{"compound": "bare TiN(100)", "system": "reaction C8H18O3P* + H2 → OctPO3H2 + H* at a full inhibitor layer of octylphosphonic acid (bound by OctPO3H2 → PC8H18O3* + ½ H2; 5.0 per nm²), 1.78 nm² cell", "method": "RPBE//r2SCAN+rVV10", "remark": "r2SCAN+rVV10 missed its lab check on layers' densities and losses", "energy of the adsorbed products relative to the separated reactants [eV]": 1.87, "E(separated products) − E(separated reactants) [eV]": 0.35, "desorption energy of the gaseous by-product [eV]": -1.52}
{"compound": "bare W(110)", "system": "Mo(CO)6 adsorbed on a full inhibitor layer of methanethiol (bound by MeSH → CH3S* + ½ H2; 8.1 per nm²), less one molecule per cell,, 1.48 nm² cell", "method": "optB88-vdW//r2SCAN+rVV10", "remark": "not checked against measurements; the reference layer relaxed to a lower form", "energy of molecular adsorption, with negative values meaning bound [eV]": -0.55}
{"compound": "a-Si3N4 with 4.3 NH2/nm² and 4.3 NH/nm²", "system": "tetrakis(dimethylamido)hafnium adsorbed on a full inhibitor layer of 1,2-ethanedithiol (bound by ethanedithiol + NH2* → C2H5S2* + NH3; 3.4 per nm²), 1.16 nm² of surface per supercell", "method": "r2SCAN+rVV10", "remark": "not checked against measurements; one patch of a glass that a learned potential made; the reference layer relaxed to a lower form; the slab has a lower form", "energy of molecular adsorption, with negative values meaning bound [eV]": -0.81}
{"compound": "disordered RuO2 layer on Ru(0001), with 3.8 OH per nm² (a model of ruthenium's native oxide)", "system": "reaction Hf(NMe2)4 → C8H23HfN4* + H* (by C-H scission; Hf(NMe2)4 = tetrakis(dimethylamido)hafnium) at a full inhibitor layer of butanethiol (bound by BuSH + OH* → C4H9S* + H2O; 3.8 per nm²), 1.57 nm² surface unit cell, gas-phase pressure of 10 Pa", "method": "transition-state theory on optB88-vdW//r2SCAN+rVV10", "remark": "not checked against measurements; an unconfirmed saddle; its electronic state is in doubt; one patch of a glass that a learned potential made; with estimated vibrations", "decadic logarithm of the rate coefficient in s⁻¹ for reaction out of the adsorbed state at 250 °C": -3.3}
{"compound": "hydroxylated monoclinic ZrO2(-111), with 4.5 bridging OH per nm², carrying the product of O-H* + Ru(EtCp)(dmpd) → O-Ru(EtCp)* + Hdmpd", "system": "reaction Ru(EtCp)* + H2 → RuH* + EtCpH, 1.33 nm² surface unit cell, gas-phase pressure of 10 Pa", "method": "transition-state theory on rev-vdW-DF2//r2SCAN+rVV10", "remark": "not checked against measurements; a barrierless path may exist; from a constrained structure, not a true saddle; includes a rearrangement of the surface; with estimated vibrations", "log10(net TOF / s⁻¹) at 150 °C, without competing reactions": -24.7, "log10(net TOF / s⁻¹) at 250 °C, without competing reactions": -18.5, "log10(net TOF / s⁻¹) at 350 °C, without competing reactions": -14.4, "log10(net TOF / s⁻¹) at 450 °C, without competing reactions": -11.4}
{"compound": "clean (0001) surface of ruthenium", "system": "reaction C8H10N* + H2 → PhNMe2 + H* at a full inhibitor layer of N,N-dimethylaniline (bound by PhNMe2 → C8H10N* + ½ H2; 1.9 per nm²), 1.57 nm² of surface per supercell", "method": "RPBE//r2SCAN+rVV10", "remark": "r2SCAN+rVV10 missed its lab check on layers' densities and losses; a lower path may exist; the saddle may be that of another motion", "activation energy E_a referenced to the adsorbed state [eV]": 0.46, "transition-state level, with the zero of energy at the separated reactants [eV]": 0.60, "maximum barrier from a local minimum on the reaction path [eV]": 0.84}
{"compound": "amorphous MoO3 with 4.1 OH per nm² (a model of molybdenum's native oxide), carrying the product of O-H* + Ru(EtCp)(NC4H4) → O-Ru(EtCp)* + pyrrole", "system": "reaction Ru(EtCp)* + H2 → RuH* + EtCpH, 1.46 nm² cell", "method": "rev-vdW-DF2//r2SCAN+rVV10", "remark": "not checked against measurements; from a constrained structure, not a true saddle; one patch of a glass that a learned potential made; the precursor's own reaction is doubtful", "activation energy E_a referenced to the adsorbed state [eV]": 0.50, "transition-state level, with the zero of energy at the separated reactants [eV]": 0.40}
{"compound": "clean (111) surface of copper", "system": "RuO4 adsorbed on a full inhibitor layer of 1-octanethiol (bound by OctSH → C8H17S* + ½ H2; 6.1 per nm²), 1.48 nm² surface unit cell, gas-phase pressure of 10 Pa", "method": "transition-state theory on r2SCAN+rVV10", "remark": "not checked against measurements; with estimated vibrations", "log10 of the fractional coverage of physisorbed or chemisorbed intact molecules in equilibrium with the gas at 250 °C, not counting reactions": -5.2}
{"compound": "amorphous HfO2 with 6.7 OH per nm²", "system": "reaction C6H15Si* + H2O → C6H16OSi + H* at a full inhibitor layer of butyl(dimethylamino)dimethylsilane (bound by SiMe2(nBu)(NMe2) + H* → SiC6H15* + C2H7N; 2.5 per nm²), 1.19 nm² cell", "method": "ωB97M-V//r2SCAN+rVV10", "remark": "r2SCAN+rVV10 missed its lab check on layers' densities and losses; one patch of a glass that a learned potential made", "energy of the adsorbed products relative to the separated reactants [eV]": -0.16}
{"compound": "a-SiO2 with a surface OH coverage of 4.1 per nm²", "system": "reaction RuCpEt(CO)2 → Ru(C5H5)Et(CO)* + CO (RuCpEt(CO)2 = dicarbonyl(cyclopentadienyl)(ethyl)ruthenium) at a full inhibitor layer of acetic acid (bound by AcOH + OH* → C2H3O2* + H2O; 3.4 per nm²), 1.45 nm² of surface per supercell", "method": "rev-vdW-DF2//r2SCAN+rVV10", "remark": "not checked against measurements; one patch of a glass that a learned potential made; the slab has a lower form", "energy of the adsorbed products relative to the separated reactants [eV]": 1.62}
{"compound": "clean (110) surface of molybdenum", "system": "reaction [C4H9S]* + Si(NCO)4 → NCO* + [C4H9S]Si(NCO)3 at a full inhibitor layer of butanethiol (bound by BuSH → C4H9S* + ½ H2; 5.9 per nm²), 1.54 nm² of surface per supercell", "method": "optB88-vdW//r2SCAN+rVV10", "remark": "not checked against measurements; the top may be a constrained point on the way into the layer", "transition-state level, with the zero of energy at the separated reactants [eV]": 2.24}
{"compound": "bare CoSi2(111), ending in a Si-Co-Si trilayer versus amorphous Si3N4 with 4.3 NH2 and 4.3 NH per nm²", "system": "initial uptake of MoF6 with no inhibitor, precursor at 10 Pa", "method": "transition-state theory on optB88-vdW//r2SCAN+rVV10 (no better than guessing on published processes)", "remark": "r2SCAN+rVV10 missed its lab check on sticking probabilities; first steps on ideal surfaces, not a film's selectivity; one patch of a glass that a learned potential made; the slab has a lower form; this approach missed its lab check on selectivity; uptake on CoSi2(111) may be too high", "log₁₀ of the uptake-rate ratio of CoSi2(111) to Si3N4 at 250 °C": 0.5, "log₁₀ of the uptake-rate ratio of CoSi2(111) to Si3N4 at 400 °C": 1.8}
{"compound": "a-Al2O3 with a surface OH coverage of 7.2 per nm²", "system": "reaction Si2H6 → SiH2(SiH3)* + H* (with one of the surface's OH pulled off it and onto the Si, so that the unit has no bond to the surface), 1.11 nm² of surface per supercell", "method": "HSE06-D3(BJ)//r2SCAN+rVV10", "remark": "r2SCAN+rVV10 missed its lab check on barriers; a lower path may exist; includes a surface proton's move; one patch of a glass that a learned potential made; the saddle may be that of another motion; the slab has a lower form", "activation energy E_a referenced to the adsorbed state [eV]": 1.45}
{"compound": "(NH2 + H)/Si(100)-(2×1) (1 NH2 and 1 H per dimer, all NH2 on the same side of the row)", "system": "reaction Si-H* + MoOCl4 → Si-(MoOCl4·H)*, 1.18 nm² of surface per supercell", "method": "HSE06-D3(BJ)//r2SCAN+rVV10", "remark": "not checked against measurements", "energy of the adsorbed products relative to the separated reactants [eV]": -0.95}
{"compound": "H-passivated Ge(100)-2×1 with each dimer atom bonded to one H", "system": "reaction Ge-H* + Ru(tmm)(CO)3 → Ge-Ru(CO)3(tmm·H)* (Ru(tmm)(CO)3 = tricarbonyl(trimethylenemethane)ruthenium), 1.28 nm² surface unit cell, gas-phase pressure of 10 Pa", "method": "transition-state theory on optB88-vdW//r2SCAN+rVV10", "remark": "r2SCAN+rVV10 missed its lab check on sticking probabilities", "log10(net TOF / s⁻¹) at 150 °C, without competing reactions": -8.9, "log10(net TOF / s⁻¹) at 250 °C, without competing reactions": -7.1, "log10(net TOF / s⁻¹) at 350 °C, without competing reactions": -5.8, "log10(net TOF / s⁻¹) at 450 °C, without competing reactions": -6.2}